At the HSE06@PBE level, the (11-20) surface plane of K4ZnP2 (R-3m) (8.5 Å film) shows an E_vac − E_VBM of 3.2 eV.

According to DFT-r2SCAN, the (100) surface plane of ordered ZnS0.8Se0.2 (Imm2) (5.7 Å film) has an E_vac − E_VBM of 6.2 eV.

According to HSE06@PBE, a two-dimensional crystal of InGaSSe (R3m) (1 layer) (remark: doubtful) has an E_vac − E_VBM of 6.9 eV.

When SnS (Pnma) is measured, the ionisation energy is 4.71 eV (single crystal, 300 K, XPS). At the rVV10 level, a two-dimensional crystal of α-tin(II) sulfide (Pnma) (3 layers) shows an E_vac − E_VBM of 4.7 eV.

At the DFT-PBE level, the (11-20) surface plane of ordered MgS0.5Se0.5 (R-3m) (5.6 Å film) shows an E_vac − E_VBM of 4.6 eV.

At the HSE06+D3(BJ) level, the (010) surface of PbZnO2 (P21/m) (5.5 Å film) shows an E_vac − E_VBM of 5.8 eV.

At the DFT (LDA) level, the (001) surface of BiSeCl (Pnma) (15.6 Å film) shows an E_vac − E_VBM of 6.3 eV.

According to DFT-PBEsol, the (100) surface of Cd2SSe (Pmn21) (6.3 Å film) has an E_vac − E_VBM of 5.7 eV.

At the DFT-r2SCAN level, the (11-20) surface plane of MgCd2O3 (P3m1) (5.2 Å film) shows an E_vac − E_VBM of 5.6 eV.

At the rev-vdW-DF2 level, a two-dimensional crystal of aluminium monoselenide (AlSe) (C2/m) (3 layers) shows an E_vac − E_VBM of 5.2 eV.

According to DFT-PBE, the (110) surface of zinc-blende BP (F-43m) (9.5 Å film) has an E_vac − E_VBM of 5.6 eV.

According to DFT-PBEsol, the (100) surface plane of LaSi2TaO8 (I-4m2) (3.4 Å film) has an E_vac − E_VBM of 6.7 eV.

According to HSE06@PBE, Hf on the Nb site in a sheet of NbSe2Br2 (1 in 6) has an E_vac − E_VBM of 5.4 eV.

At the DFT-PBEsol level, the (11-20) surface plane of TlBiSeTe (R3m) (6.5 Å film) shows an E_vac − E_VBM of 4.4 eV.

At the DFT (LDA) level, a sheet of MoSeTe (Pmma) (1 layer) shows an E_vac − E_VBM of 5.2 eV.

At the DFT-HSE06 level, a neutral Ga-on-In antisite in a sheet of ordered In0.5Ga0.5S (36-atom cell) (remark: doubtful) shows an E_vac − E_VBM of 6.7 eV.

At the DFT-PBE level, the (100) surface plane of tetragonal strontium hafnium oxide (I4/mcm) (11.6 Å film) shows an E_vac − E_VBM of 5.9 eV.

Experimentally, TlI (Cmcm) has an ionisation energy of 5.6 eV (p-type). At the DFT (LDA) level, a two-dimensional crystal of yellow thallous iodide (4 layers) shows an E_vac − E_VBM of 5.3 eV.

According to DFT-PBE, a (110) surface slab of cadmium(II) telluride (CdTe) (about 9 Å thick, with S for the outermost Te) has an E_vac − E_VBM of 5.5 eV.

At the PBE+D3(BJ) level, a two-dimensional crystal of Bi2Sb4Se2Te7 (Cm) (2 layers) (remark: doubtful) shows an E_vac − E_VBM of 5.0 eV.

At the PBE+D3(BJ) level, the (110) surface plane of half-Heusler lithium zinc nitride (6.9 Å film) shows an E_vac − E_VBM of 2.9 eV.

At the HSE06@PBE level, the (001) surface of rock-salt PbSe (Fm-3m) (9.1 Å film) shows an E_vac − E_VBM of 4.7 eV.

According to DFT-PBEsol, a sheet of In5GaSe6 (remark: doubtful) has an E_vac − E_VBM of 5.9 eV.

At the DFT-r2SCAN level, a two-dimensional crystal of ScGe2SbSe5 (P3m1) (1 layer) (remark: doubtful) shows an E_vac − E_VBM of 5.0 eV.

According to optB88-vdW, a two-dimensional crystal of 1T-hafnium disulphide (P-3m1) (3 layers) has an E_vac − E_VBM of 6.7 eV.

According to MS2, the (11-20) surface of Ga2Al3Sb5 (Cm) (8.7 Å film) has an E_vac − E_VBM of 5.0 eV.

At the r²SCAN+D4 level, a two-dimensional crystal of antimony tritelluride (Sb2Te3) (R-3m) (3 layers) shows an E_vac − E_VBM of 4.6 eV.

According to DFT-PBE, the (11-20) surface of LaLuO3 (P3m1) (3.8 Å film) has an E_vac − E_VBM of 4.6 eV.

At the rev-vdW-DF2 level, a two-dimensional crystal of ordered W0.5Mo0.5O3 (Pm) (2 layers) (remark: doubtful) shows an E_vac − E_VBM of 7.9 eV.

At the DFT-PBE level, the (11-20) surface plane of ordered Sn1.5Ge0.5C (P3m1) (3.8 Å film) shows an E_vac − E_VBM of 4.9 eV.

At the r²SCAN+D3(BJ) level, the (110) surface of Ga3P2As (Cmc21) (11.4 Å film) shows an E_vac − E_VBM of 5.5 eV.

Experiment gives SiO2 (amorphous) an ionisation energy of 9.4 eV. According to DFT (LDA), the (0001) surface of alpha-quartz SiO2 (P3221) (11.0 Å film) has an E_vac − E_VBM of 8.6 eV.